First-principles data

Within DFT-LDA, triclinic SnSiS2Se2 [P-1, no. 2] is found to have a density of states within about 0.4 eV of the Fermi level of 0.134 states/eV per atom.
Within HSEsol, a neutral vacant oxygen site (site 1 of 8) in monoclinic hafnium niobium titanium oxide (HfNb2TiO8) [Pm, no. 6] (calculated in a cell of 24 atoms) (remark: doubtful: the average over energy may be far from the value at the Fermi level itself, and can even change the other way) is found to have a density of states within about 0.4 eV of the Fermi level of 0.198 states/eV per atom.